According to DD-r2SCANH with spin-orbit coupling, Rb2Sr(O2)2Ne in I-42d, tetragonal has a calculated band gap of 7.0 eV.

According to r2SCAN+rVV10, K3InP2 in Ibam, orthorhombic has a net magnetic moment μ of 0.0 μ_B/atom.

At the LDA against the same structure level, NaAlS2 in R-3m (compare: structure) shows an E − E_ref (LDA, ref: lower-energy structure in the trial report) of -32 meV per atom.

At the r2SCAN+rVV10 level, Pd2OCl2 in I41/amd, tetragonal shows a crystal density of 5.08 g/cc, a formation energy with respect to competing phases of 40 meV per atom and an energy of cohesion of 3.50 eV per atom.

According to DFT (r2SCAN), SrMg2Bi2 in P-3m1 has a net magnetic moment μ of 0.0 μ_B/atom.

At the PBE0 level, MnPd2F6 in P-31m, trigonal shows a maximum on-site magnetic moment of 4.26 μ_B, a Js of 0.10 T and a FM stabilisation energy against the most favourable competing order of -67 meV per magnetic atom.

According to r2SCAN+rVV10, CoSn(BO3)2 in R-3, rhombohedral has a shear modulus G of 84 GPa and an E-modulus of 217 GPa.

According to r2SCAN+U, Cs2MnVF6 in Pmma has a heat of formation of -3.0 eV per atom.

According to DFT (PBEsol), Sc3Zr5Co4Si8 in Pm, monoclinic has a crystal density of 5.57 g/cc and a density of states at the Fermi energy of 0.86 per eV per atom.

According to DFT (PBE), Co2TaAl in Fm-3m has a crystal density of 10.24 g/cc, a formation energy with respect to competing phases of -49 meV per atom, an energy of cohesion of 5.88 eV per atom and a density of states at the Fermi energy of 0.23 per eV per atom.

According to hybrid DFT (HSE06), RbSrBi in P4/nmm, tetragonal has a net magnetic moment μ of 0.0 μ_B/atom.

At the r2SCAN+rVV10 level, LiMo2S4F in R3m shows a crystal density of 4.47 g/cc, a formation energy with respect to competing phases of 30 meV per atom and an energy of cohesion of 4.87 eV per atom.

According to DFT (r2SCAN), Ti2VMnAs2 in P-4m2, tetragonal has a crystal density of 6.55 g/cc, a formation energy with respect to competing phases of 56 meV per atom, an energy of cohesion of 4.60 eV per atom and a density of states at the Fermi energy of 0.75 per eV per atom.

At the r2SCAN+rVV10 level, Cr(BF4)F in C2/c shows a heat of formation of -2.9 eV per atom.

According to DFT (r2SCAN), La12Ru2Cu2Ag3 in Immm has a calculated band gap of 0.0 eV.

At the r2SCAN+rVV10 level, KNa2BiF6 in R3, rhombohedral shows a heat of formation of -2.9 eV per atom.